| Crystal | Case | Functional | Remark | Average nearest-neighbour bond length in cation plane 7 starting from the polarisation's positive face [Å] | Average nearest-neighbour bond length in cation plane 8 starting from the polarisation's positive face [Å] |
|---|---|---|---|---|---|
| a free-standing (101) film of 8 cation layers cut from polar orthorhombic (Pca21) HfO2 | polar axis c, with 2 × (OH⁻ added on the positive face and H⁺ added on the negative face) per 36 Å² cell | r2SCAN+rVV10 | not checked against measurements | 2.118 | 2.071 |
| unsupported 8-cation-layer (101) slab cleaved from ferroelectric o-ZrO2 (Pca21) | bulk P along [001], 3 surface oxygen per face per 37 Å² cell replaced, each by 2 fluorine atoms | r2SCAN+rVV10 | not checked against measurements; it may have no barrier to the lower form; only metastable | 2.138 | 2.066 |